BaF$_{2}$ (Fm-3m, cubic), CaF2-type, under pure shear stress on (111) along [11-2] by r2SCAN meta-GGA => distance between the F-F neighbours that the load stretches most (at 0% shear strain) 3.097 Å, distance between the F-F neighbours that the load stretches most (at 1.4% shear strain) 3.112 Å, distance between the F-F neighbours that the load stretches most (at 3.5% shear strain) 3.133 Å, distance between the F-F neighbours that the load stretches most (at 7% shear strain) 3.168 Å, distance between the F-F neighbours that the load stretches most (at 10.5% shear strain) 3.202 Å, distance between the F-F neighbours that the load stretches most (at 14% shear strain) 3.236 Å